First-principles data

When WSi in P4/nmm is calculated with WC, the softest optical mode frequency at q = 0 (negative if unstable) is 170.9 cm⁻¹.